Simulation summary

Within harmonic transition-state theory on rev-vdW-DF2, the reaction AlH(CH3)2* → AlH(CH3)* + CH3* on Al/Sc-terminated Al3Sc(111) precovered with 8.6 Cl per nm² (1.16 nm² cell) (remark: this method missed its lab check on clean surfaces' barriers; an adsorbed state may be short-lived) is found to have a log10(k_rev/s⁻¹) at 300 °C, per site at unit coverages of 2.9. Within harmonic transition-state theory on optB88-vdW//rev-vdW-DF2, the reaction Si2H6* → SiH3SiH2* + H* on Co/Si-terminated CoSi(100) precovered with 8.5 Cl per nm² (1.17 nm² cell) (remark: the same calculation in rev-vdW-DF2 missed its lab check on clean surfaces' barriers; the surface itself rearranges; the layer rearranges into a higher form than its reference, and a lower one may exist) is found to have a log10(k_rev/s⁻¹) at 300 °C, per site at unit coverages of 12.2. Within harmonic transition-state theory on RPBE//rev-vdW-DF2, the reaction RhCl(CO)₂* + Zn* → Rh(CO)₂* + ZnCl* on the Rh(111) surface (remark: a ligand is bound by another atom than usual; close to its periodic image, so may depend on the cell's size; a lower path, on which other bonds change too, may exist) is found to have a log10(k_rev/s⁻¹) at 300 °C, per site at unit coverages of 8.0. Within harmonic transition-state theory on r²SCAN+rVV10//rev-vdW-DF2, the Si₃H₈* + I* → SiH₃SiH₂SiH₂* + HI* reaction on the tetragonal polymorph of MoSi₂, (110) surface, Mo/Si-terminated (remark: the same calculation in rev-vdW-DF2 missed its lab check on barriers; a bond is so stretched that an adsorbate may be little more than its pieces) is found to have a log10(k_rev/s⁻¹) at 300 °C, per site at unit coverages of 10.9. Within harmonic transition-state theory on rev-vdW-DF2, the reaction Ir(cod)(Cp)* + O* → Ir(cyclo[CCHCHCHCH])(cod)* + OH* on Ir(100) (cod: 1,5-cyclooctadiene) (remark: this method missed its lab check on barriers; an adsorbate's ring lies on the surface, and has nearly left its metal) is found to have a log10(k_rev/s⁻¹) at 300 °C, per site at unit coverages of -21.5. Within harmonic transition-state theory on rev-vdW-DF2, the reaction ZrCp2Cl* + Al(CH3)3Cl* → Zr(CH3)Cp2Cl* + Al(CH3)2Cl* on Al-terminated D023-ZrAl3(110) (remark: this method missed its lab check on barriers; only an estimate, as no saddle converged) is found to have a log10(k_rev/s⁻¹) at 300 °C, per site at unit coverages of 2.6. Within harmonic transition-state theory on RPBE//rev-vdW-DF2, the reaction SiCl4* → SiCl3* + Cl* on Si-terminated tetragonal WSi2(112) precovered with 4.8 Cl per nm² (1.24 nm² cell) (remark: the surface itself rearranges; the layer rearranges into a higher form than its reference, and a lower one may exist; the barrier may be too high, as the path starts above the reactants' lowest state) is found to have a log10(k_rev/s⁻¹) at 300 °C, per site at unit coverages of -2.0. the reaction MoCp2Cl2* + H* → MoCp2Cl* + HCl* on Mo(110) was studied in harmonic transition-state theory on optB88-vdW//rev-vdW-DF2 (remark: the same calculation in rev-vdW-DF2 missed its lab check on barriers; an adsorbate's ring lies on the surface, and has nearly left its metal; the barrier may be far too high, as the path may not begin at the reactant's lowest pose; the path's real top is probably higher; probably too high; only an estimate, as no saddle converged), where its log10(k_rev/s⁻¹) at 300 °C, per site at unit coverages equals -20.2. Within harmonic transition-state theory on rev-vdW-DF2, the reaction Si₃H₈* → SiH₃SiHSiH₃* + H* on Si-terminated Mo₃Si(110) precovered with 3.0 CO per nm² (1.35 nm² of surface per periodic cell) (remark: this method missed its lab check on clean surfaces' barriers; an adsorbate has partly split) is found to have a log10(k_rev/s⁻¹) at 300 °C, per site at unit coverages of 7.1. Within harmonic transition-state theory on RPBE//rev-vdW-DF2, the reaction SiHCl3* → SiHCl2* + Cl* on Ni/Si-terminated NiSi(111) precovered with 0.6 iPr-dad per nm² (1.54 nm² cell, iPr-dad: 1,4-diisopropyl-1,4-diazabutadiene) (remark: the path may rise further; only an estimate, as no saddle converged) is found to have a log10(k_rev/s⁻¹) at 300 °C, per site at unit coverages of -3.5. CH₂CH(ads) → CH₂C(ads) + H(ads) on Ti₅Si₃(0001) with mixed Si/Ti termination was studied in harmonic transition-state theory on RPBE//rev-vdW-DF2 (remark: the program warned about an electronic state; an adsorbed atom has sunk below the surface), where its log10(k_rev/s⁻¹) at 300 °C, per site at unit coverages equals 3.7. Within harmonic transition-state theory on r²SCAN+rVV10//rev-vdW-DF2, the reaction Ru(chd)(CO)3* + O* → Ru(cyclo[CH2CHCHCHCHCH])(CO)3* + OH* on Ru(10-11) (chd: 1,3-cyclohexadiene) (remark: the same calculation in rev-vdW-DF2 missed its lab check on barriers; an adsorbate's ring lies on the surface, and has nearly left its metal; a lower path, on which other bonds change too, may exist) is found to have a log10(k_rev/s⁻¹) at 300 °C, per site at unit coverages of -3.0. Within harmonic transition-state theory on rev-vdW-DF2, the reaction Si₂Cl₆* → SiCl₂SiCl₃* + Cl* on Si-terminated IrSi(011) (axes b < a < c) precovered with 10.2 P per nm² (1.57 nm² of surface per periodic cell) (remark: this method missed its lab check on clean surfaces' barriers; the surface itself rearranges; the layer rearranges into a higher form than its reference, and a lower one may exist; an adsorbed state may be short-lived; the saddle has no imaginary mode on a rigid slab; DFT didn't follow the whole path) is found to have a log10(k_rev/s⁻¹) at 300 °C, per site at unit coverages of 8.9. the reaction Cu(CF3C(O)CC(CF3)O)(hfac)* → Cu(hfac)* + CF3C(O)CC(CF3)O* on Al/Cu-terminated θ-CuAl2(101) (hfac: hexafluoroacetylacetonate) was studied in harmonic transition-state theory on rev-vdW-DF2 (remark: this method missed its lab check on barriers), where its log10(k_rev/s⁻¹) at 300 °C, per site at unit coverages equals -3.8. SiH₂I₂(ads) → SiHI₂(ads) + H(ads) on C54 TiSi₂(111) (Si termination, N(CH₃)₂ precoverage 3.7 nm⁻²) (1.36 nm² of surface per periodic cell) was studied in harmonic transition-state theory on RPBE//rev-vdW-DF2 (remark: the layer rearranges into a higher form than its reference, and a lower one may exist), where its log10(k_rev/s⁻¹) at 300 °C, per site at unit coverages equals 8.5. H loss from cyclo[C(CHCH₃)CHCHCHCH]* to the surface, giving cyclo[C(CCH₃)CHCHCHCH]* + H*, on Co/Si-terminated CoSi₂(110) was studied in harmonic transition-state theory on r²SCAN+rVV10//rev-vdW-DF2 (remark: the same calculation in rev-vdW-DF2 missed its lab check on barriers; the surface itself rearranges), where its log10(k_rev/s⁻¹) at 300 °C, per site at unit coverages equals 3.2.